Calculated properties

* diamond cubic Si (Fd-3m), Au on Si's site next to interstitial O, charge 0, spin 1/2, about Cs symmetry, nucleus: Si with 4 Si at 2.35 to 2.36 Å, 2.36 Å from the atom with the most spin, mean of 2 alike: r²SCAN on HSE06 geometries spin density integrated over the atom's Voronoi cell 0.038 electrons
* 4H-silicon carbide, oxygen in an interstitial position, 4H polytype, charge +1, spin 1/2, about Cs symmetry, nucleus: Si with 1 O at 1.76 Å and 3 C at 1.83 to 1.86 Å, 2.55 Å from the atom with the most spin, mean of 2 alike: DD-PBE0 on HSE06 geometries spin density integrated over the atom's Voronoi cell 0.008 electrons